compound; space group; case; method; remark; result
CsCNS; #62; (100) surface, film 11.9 angstroms in thickness; PBE0@PBE; -; valence band maximum below the vacuum level 6.68 eV
Si2CGe; #156; B-for-C substitution (site 2 of 2), with 12.5% boron; PBE; -; N(E) within ~0.4 eV of E_F 0.122 states/eV per atom
TiHfSi4; #13; -; PET-OMAD-S (machine-learned potential); -; compression modulus 135 GPa
BiSb3Se6; -; Sn-for-Sb substitution (site 1 of 3) in a sheet, 1 in every 6 substituted; PBEsol; doubtful: the moment doesn't fit the electron count, so bands are partly filled on this k-mesh; theoretical occupied-unoccupied gap 0.000 eV